ordered Sn0.5Ge2.5Pb2 (I-4m2) by SCAN → density of states within about 0.2 eV of the Fermi level 0.163 states/eV per atom
manganese sulfide (MnS) (Fm-3m) by DFT-PBEsol (remark: not the ground state) → density 4.719 g/cm³, mean distance to the nearest neighbour 2.483 Å, lattice constant a 4.966 Å, mean distance from the Mn site to its 6 nearest neighbours 2.483 Å; vs measured: density 4.05 g/cm³ (298 K), a = 5.214 Å (halite type)